When the gas-phase abstraction reaction of Br atoms with Si(CH3)4 to give Si(CH2)(CH3)3 and HBr is calculated with r²SCAN-D4//ωB97X-D3(BJ), the enthalpy of reaction at 298 K is 40.7 kJ mol⁻¹.

When the homogeneous gas reaction TiI4 + GeH2 → Ti(GeH2I)I3 (bond insertion) is calculated with r²SCAN-D4//ωB97X-D3(BJ) (remark: the same calculation in ωB97M-V missed its lab check on transition metals' reaction enthalpies; a species has a lower, rearranged form), the enthalpy of reaction at 298 K is -117.9 kJ mol⁻¹.

We ran CCSD(T)//ωB97X-D3(BJ) on the gas-phase ligand exchange TiCpCl3 + AlH3 → TiHCl3 + AlH2Cp (remark: not checked against measurements) and found that its enthalpy of reaction at 298 K is 130.0 kJ mol⁻¹.

When Sc(CH3O)Cl2 + CH3OH → Sc(CH3O)2Cl + HCl (gas-phase protonolysis) is calculated with ωB97M-V//ωB97X-D3(BJ) (remark: this method missed its lab check on transition metals' reaction enthalpies), the enthalpy of reaction at 298 K is 28.4 kJ mol⁻¹, the ΔrG(100 °C, 1 bar) is 32.7 kJ mol⁻¹, the ΔrG(200 °C, 1 bar) is 34.3 kJ mol⁻¹, the ΔrG(300 °C, 1 bar) is 35.9 kJ mol⁻¹ and the ΔrG(400 °C, 1 bar) is 37.4 kJ mol⁻¹.